LDA gives a neutral antimony-site vacancy in monoclinic CsSnSb (C2/m) (36-atom supercell) a near-Fermi-level density of states (DOS, window half-width ≈ 0.4 eV) of 0.249 states/eV per atom.

r2SCAN gives a slab cut parallel to the (110) plane of Ru2Rh2NiAl5 (thickness of about 8 Å, with substitution of the outermost Ru by Ir) an electron work function of 4.9 eV.

PET-OMat-S (machine-learned potential) predicts that trigonal Nb4W3C3N4 (P3m1) has a shear modulus (VRH average) of 208.7 GPa, a Hill Young's modulus EH of 517.2 GPa, a c11 of 602.7 GPa, a c12 of 194.3 GPa, a c13 of 160.8 GPa and a c33 of 744.0 GPa.

HSE06 gives a (110)-oriented cubic Cs2NaCrF6 surface (Fm-3m) (film thickness 12.2 Å) a computed band gap of 5.1 eV.

HISS predicts that a (110)-oriented tetragonal MgHfNi2Bi2 surface (I-42d) (film thickness 6.5 Å) (remark: doubtful: it includes the strain energy of another functional's geometry) has a surface energy of 1.3 J/m^2.

optB86b-vdW predicts that a tin atom occupying a silicon lattice site (site 2 of 2) in orthorhombic Ca2AgSi3 (Fmmm) (substituted fraction x = 1/12) (remark: doubtful: it includes the strain energy of another functional's geometry) has an energy of substitution of 0.5 eV.

MACE-MPA-0 (machine-learned potential) predicts that tetragonal SrCrO4 (strontium chromate(VI)) (I41/a) has a frequency of the lowest Γ-point optical mode (negative values denote imaginary frequencies) of 79.83 1/cm.

PET-OMat-S (machine-learned potential) predicts that orthorhombic ScZnIn2 (Cmcm) has a frequency of the lowest Γ-point optical mode (negative values denote imaginary frequencies) of 45.04 1/cm.

BEEF-vdW predicts that a (11-20)-oriented rhombohedral LuBiO3 surface (R3c) (film thickness 8.8 Å) (remark: doubtful: it includes the strain energy of another functional's geometry) has a surface energy of 1.0 J/m^2.

PBEsol gives the neutral sulfur self-interstitial in rhombohedral HgZn2S2Se (R3m) (supercell size: 24 atoms, reference: pure elements) a formation energy of 2.7 eV.

r2SCAN predicts that a (10-10)-oriented hexagonal TaRuCo surface (P63/mmc) (film thickness 3.6 Å) has a near-Fermi-level density of states (DOS, window half-width ≈ 0.2 eV) of 1.152 states/eV per atom.

HSE06 predicts that the (001) surface of monoclinic K2IrBr6 (potassium hexabromoiridate) (C2/m) (film thickness 17.8 Å) has a magnetic moment per atom of 0.1 μB/atom.

HSE06 predicts that a (110)-oriented orthorhombic ordered GaAs0.5Sb0.5 surface (Pmn21) (film thickness 8.1 Å) has a VBM depth below vacuum of 5.0 eV.

PBEsol gives a neutral aluminum-on-tantalum antisite defect in tetragonal TaCu2Al (P4mm) (32-atom supercell) a near-Fermi-level density of states (DOS, window half-width ≈ 0.4 eV) of 0.403 states/eV per atom.

r2SCAN+rVV10 gives tetragonal LaY4Ag (P4/mmm) a near-Fermi-level density of states (DOS, window half-width ≈ 0.4 eV) of 1.377 states/eV per atom.

PBEsol gives monoclinic Sc2Fe3RuC2P2 (Cm) an E_f of -0.8 eV per atom.